amorphous SiO2 on amorphous InGaZnO4 (model 2), Zn atom (bonded to 4 O at 1.84 to 2.14 Å; 3.5 Å from the defect's centre; 1.6 Å into the amorphous InGaZnO4 from the interface) at an O vacancy with added H (charge +1; 0.1 Å into the amorphous SiO2 from the interface) in a stack / PBEsol ΔSCF on HSE06 geometries (remark: atoms' shifts narrowly missed their lab check; one small model of the interface; includes a wider rearrangement of the stack) / core-level Zn 2p binding-energy shift (relative to the mean line inside the amorphous InGaZnO4 without the defect): 0.77 eV / initial-state part of the Zn 2p shift (relative to the mean line inside the amorphous InGaZnO4 without the defect): 0.87 eV / final-state (screening) part of the Zn 2p shift (relative to the mean line inside the amorphous InGaZnO4 without the defect): -0.10 eV
amorphous indium gallium zinc oxide with an atomic ratio of In:Ga:Zn = 1:3:6, Zn atom (neighbours O at 1.89, 1.98, 2.01 and 2.48 Å; nearest metal Ga at 2.90 Å; 3.95 Å from the defect) at interstitial H (charge +1; as a hydroxyl; nearest metals Ga at 2.4 Å, Zn at 2.6 Å, Zn at 2.6 Å, Ga at 2.8 Å and Zn at 3.1 Å) / r²SCAN ΔSCF (remark: not checked against measurements; a learned potential made the glass; without the cell's charged background, about 0.2 eV higher per unit of positive charge) / core-level Zn 2p binding-energy shift (relative to its element's mean in the defect-free film): 1.01 eV
amorphous In-Ga-Zn oxide (In:Ga:Zn = 2:1:3), Zn atom (with a share of the trapped electrons; neighbours O at 1.93, 2.00 and 2.01 Å; nearest metal In at 2.52 Å; 1.86 Å from the defect) at an O vacancy (charge 0; the missing O was bonded to 3 In and 1 Zn; nearest metals In at 1.7 Å, Zn at 1.9 Å, In at 2.5 Å, In at 2.6 Å and In at 3.2 Å) / r²SCAN ΔSCF (remark: not checked against measurements; a learned potential made the glass; includes a lasting rearrangement of the glass) / core-level Zn 2p binding-energy shift (relative to its element's mean in the defect-free film): 0.02 eV
amorphous oxide of Ga and Zn in the atomic ratio 1:2, Zn atom (neighbours O at 1.86, 1.93, 2.15 and 2.16 Å; nearest metal Zn at 2.81 Å; 3.08 Å from the defect) at interstitial H (charge +1; as a hydroxyl; nearest metals Zn at 2.4 Å, Ga at 2.4 Å, Zn at 2.5 Å, Zn at 2.7 Å and Ga at 2.9 Å) / LAK ΔSCF on r²SCAN geometries (remark: not checked against measurements; a learned potential made the glass; without the cell's charged background, about 0.2 eV higher per unit of positive charge) / core-level Zn 2p binding-energy shift (relative to its element's mean in the defect-free film): 0.29 eV
amorphous indium gallium zinc oxide with an atomic ratio of In:Ga:Zn = 5:1:3, metal atom (of those within 4 Å) whose 1s level changes most at an O vacancy (charge +2) / HSE06 ΔSCF on r²SCAN geometries (remark: not checked against measurements; a learned potential made the glass; without the cell's charged background, about 0.2 eV higher per unit of positive charge; most sites include a lasting rearrangement of the glass) / core-level Zn 2p binding-energy shift (relative to its element's mean in the defect-free film, mean over 13 sites where that is Zn): 0.48 eV / core-level Zn 2p binding-energy shift (relative to its element's mean in the defect-free film, lowest of 13 sites where that is Zn): -0.63 eV / core-level Zn 2p binding-energy shift (relative to its element's mean in the defect-free film, highest of 13 sites where that is Zn): 1.30 eV / core-level Zn 2p binding-energy shift (relative to its element's mean in the defect-free film, mean over the 6 sites where it's bonded to 3 O): 0.94 eV / core-level Zn 2p binding-energy shift (relative to its element's mean in the defect-free film, mean over the 6 sites where it's bonded to 4 O): 0.11 eV
amorphous oxide of In and Zn in the atomic ratio 1:2, Zn atom (neighbours O at 1.90, 1.92 and 1.96 Å; nearest metal Zn at 2.91 Å; 2.24 Å from the defect) at an O vacancy (charge +2; the missing O was bonded to 2 In and 2 Zn; nearest metals In at 2.2 Å, Zn at 2.2 Å, In at 2.3 Å, Zn at 2.8 Å and Zn at 3.4 Å) / LAK ΔSCF on r²SCAN geometries (remark: not checked against measurements; a learned potential made the glass; without the cell's charged background, about 0.2 eV higher per unit of positive charge) / core-level Zn 2p binding-energy shift (relative to its element's mean in the defect-free film): 0.79 eV
amorphous oxide of In and Zn in the atomic ratio 1:5, Zn atom (with a share of the trapped electrons; neighbours O at 1.98, 2.00 and 2.18 Å; nearest metal Zn at 2.46 Å; 1.67 Å from the defect) at an O vacancy (charge 0; the missing O was bonded to 4 Zn; nearest metals Zn at 1.7 Å, Zn at 1.7 Å, Zn at 1.8 Å, Zn at 2.4 Å and Zn at 3.2 Å) / r²SCAN ΔSCF (remark: not checked against measurements; a learned potential made the glass) / core-level Zn 2p binding-energy shift (relative to its element's mean in the defect-free film): 0.29 eV
amorphous oxide of Ga and Zn in the atomic ratio 1:1, Zn atom (with a share of the trapped electrons; neighbours O at 1.90 and 2.09 Å; nearest metal Zn at 2.62 Å; 1.56 Å from the defect) at an O vacancy (charge 0; the missing O was bonded to 1 Ga and 3 Zn; nearest metals Zn at 1.6 Å, Zn at 1.6 Å, Zn at 1.9 Å, Ga at 2.2 Å and Ga at 3.2 Å) / r²SCAN ΔSCF (remark: not checked against measurements; a learned potential made the glass) / core-level Zn 2p binding-energy shift (relative to its element's mean in the defect-free film): 0.54 eV
amorphous In-Zn oxide (In:Zn = 1:3), Zn atom (neighbours O at 1.95, 1.99, 2.03 and 2.05 Å; nearest metal Zn at 2.94 Å; 2.12 Å from the defect) at an O vacancy (charge +2; the missing O was bonded to 1 In and 4 Zn; nearest metals Zn at 2.0 Å, Zn at 2.1 Å, Zn at 2.3 Å, In at 2.4 Å and Zn at 3.0 Å) / r²SCAN ΔSCF (remark: not checked against measurements; a learned potential made the glass; includes a lasting rearrangement of the glass; without the cell's charged background, about 0.2 eV higher per unit of positive charge) / core-level Zn 2p binding-energy shift (relative to its element's mean in the defect-free film): 0.36 eV
amorphous indium gallium zinc oxide with an atomic ratio of In:Ga:Zn = 3:1:2, Zn atom (neighbours O at 2.01, 2.08, 2.11, 2.13, 2.18 and 2.43 Å; nearest metal Ga at 2.77 Å; 3.75 Å from the defect) at an O vacancy (charge +2; the missing O was bonded to 3 In; nearest metals In at 2.5 Å, In at 2.6 Å, In at 3.0 Å, Zn at 3.2 Å and Zn at 3.4 Å) / LAK ΔSCF on r²SCAN geometries (remark: not checked against measurements; a learned potential made the glass; without the cell's charged background, about 0.2 eV higher per unit of positive charge) / core-level Zn 2p binding-energy shift (relative to its element's mean in the defect-free film): -0.03 eV
amorphous indium gallium zinc oxide with an atomic ratio of In:Ga:Zn = 1:4:1, Zn atom (neighbours O at 1.88, 1.89, 2.06 and 2.49 Å; nearest metal Ga at 2.92 Å; 2.95 Å from the defect) at interstitial H (charge +1; as a hydroxyl; nearest metals Ga at 2.3 Å, Ga at 2.6 Å, In at 2.7 Å, Zn at 3.0 Å and Ga at 3.2 Å) / LAK ΔSCF on r²SCAN geometries (remark: not checked against measurements; a learned potential made the glass; without the cell's charged background, about 0.2 eV higher per unit of positive charge) / core-level Zn 2p binding-energy shift (relative to its element's mean in the defect-free film): 1.01 eV
amorphous Ga-Zn oxide (Ga:Zn = 1:5), Zn atom (with a share of the trapped electrons; neighbours O at 1.94, 2.04 and 2.08 Å; nearest metal Zn at 2.40 Å; 4.01 Å from the defect) at interstitial H (charge -1; as a hydroxyl; nearest metals Zn at 2.3 Å, Zn at 2.3 Å, Ga at 2.4 Å, Zn at 2.4 Å and Zn at 2.6 Å) / r²SCAN ΔSCF (remark: not checked against measurements; a learned potential made the glass; it may ionize in a larger cell; metals trap two of the electrons, and in HSE06 such forms are almost never as stable as charge +1; without the cell's charged background, about 0.2 eV higher per unit of positive charge) / core-level Zn 2p binding-energy shift (relative to its element's mean in the defect-free film): -0.61 eV